Simulation summary

Calculations on the transition state of the gas-phase ligand metathesis of HfF4 with BBr3 yielding HfBrF3 and BBr2F (singlet PES) with ωB97X-D3(BJ) yield an imaginary frequency magnitude of 159 cm⁻¹ and a Hirshfeld group charge Q of the atoms originating from the first reactant of -0.14 e.